Calculated properties

We ran isotropic Eliashberg theory in r2SCAN on monoclinic Sc₃GeS₂ [C2/m] (spin-orbit: if heavy) and found that its T_c from the isotropic Eliashberg equations using r2SCAN with any SOC correction applied is 0.0 K.

We ran isotropic Eliashberg theory in r2SCAN on tetragonal intermetallic TiZnGa₂ [P4/mmm] and found that its T_c from the isotropic Eliashberg equations using r2SCAN with any SOC correction applied is 0.0 K.

We ran isotropic Eliashberg theory in r2SCAN on monoclinic Y₂Zr₂N₃ (yttrium zirconium nitride) [C2/m] and found that its T_c from the isotropic Eliashberg equations using r2SCAN with any SOC correction applied is 0.4 K.

We ran isotropic Eliashberg theory in r2SCAN on cubic Zr₄BN₃ [Pm-3m] and found that its T_c from the isotropic Eliashberg equations using r2SCAN with any SOC correction applied is 4.9 K.